First-principles data

formula & symmetry & case & functional & result \\
\hline
Gd-Au-Sn compound Gd$_2$AuSn$_4$ & P$\bar{4}$m2, No. 115 & - & PW91 & density of states within about 0.2 eV of the Fermi level 0.446 states/eV per atom; spin polarisation near the Fermi level -3.22 %; largest spin moment on one atom 7.135 μB \\
baddeleyite (ZrO$_2$) & - & biaxially strained by -2.25% in the (010) plane & PET-OMat-S (machine-learned potential) & energy relative to the unstrained cell 8.270 meV/atom; mean in-plane stress, positive in tension -4.980 GPa \\